DFT results

According to LAK on r2SCAN geometries, an O atom (bonded to 2 In and 1 Ga at 1.84 to 2.10 Å) in amorphous InGaZnO4 with a low mass density of 5.24 g cm⁻³ (pristine structure from quench run 6) (remark: such values missed their lab check; a learned potential made the glass) has a nuclear quadrupole coupling constant C_Q of ¹⁷O of 4.82 MHz. According to LAK on r2SCAN geometries, an O atom (bonded to 2 In and 2 Zn; 3.10 Å from the defect) (the higher in coupling of 2 such) at an O vacancy (charge 0; the missing O was bonded to 3 In and 1 Zn; nearest metals Zn at 1.6 Å, In at 2.0 Å, In at 2.2 Å, In at 2.4 Å and In at 3.6 Å) in amorphous oxide with a metal composition of In:Ga:Zn = 5:1:3 (remark: such values missed their lab check; a learned potential made the glass; it may ionize in a larger cell; the sign means little, as η is near 1) has a nuclear quadrupole coupling constant C_Q of ¹⁷O of 2.08 MHz. According to HSE06 on r2SCAN geometries, an O atom (bonded to 1 In, 1 Ga and 2 Zn; 3.57 Å from the defect) at interstitial H (charge +1; as a hydroxyl; nearest metals Ga at 2.4 Å, In at 2.4 Å, In at 2.7 Å, Zn at 2.8 Å and Zn at 3.0 Å) in amorphous oxide with a metal composition of In:Ga:Zn = 2:1:2 (remark: such values missed their lab check; a learned potential made the glass) has a nuclear quadrupole coupling constant C_Q of ¹⁷O of -1.61 MHz. At the r2SCAN with semicore states level, an O atom (bonded to 1 In, 1 Ga and 2 Zn at 1.95 to 2.27 Å) in amorphous oxide with a metal composition of In:Ga:Zn = 1:1:2 (pristine structure from quench run 1) (remark: such values missed their lab check; a learned potential made the glass) shows a nuclear quadrupole coupling constant C_Q of ¹⁷O of 2.43 MHz. At the r2SCAN level, an O atom (bonded to 1 Ga and 3 Zn; 3.72 Å from the defect) at interstitial H (charge +1; as a hydroxyl; nearest metals Zn at 2.5 Å, Zn at 2.5 Å, Zn at 2.7 Å, Zn at 2.9 Å and Zn at 3.2 Å) in amorphous Ga-Zn oxide (Ga:Zn = 1:2) (remark: such values missed their lab check; a learned potential made the glass; includes a lasting rearrangement of the glass) shows a nuclear quadrupole coupling constant C_Q of ¹⁷O of 3.19 MHz and an asymmetry parameter η of the electric field gradient tensor of 0.57.